Computed values

Q: What does HSE06 give for Mg on Al's site next to N on O's site in rhombohedral LaAlO3 (R-3c) (in its lowest form at each charge) (remark: rough, as the host's stress is far from linear; not checked against measurements)?
A: The shift per unit pressure of the (+3/+2) defect level measured from the valence band edge, ET − EV is -3 meV/GPa and the ∂(E_CBM − ε(+3/+2))/∂P is -6 meV/GPa.

Task: estimate the HSE06 result for Zr on La's site next to a vacancy of La in hexagonal La2O3 (P-3m1) (in its lowest form at each charge) (remark: an unsure charge correction; not checked against measurements).
Answer: shift per unit pressure of the (-2/-3) defect level measured from the valence band edge, ET − EV 20 meV/GPa and ∂(E_CBM − ε(-2/-3))/∂P -14 meV/GPa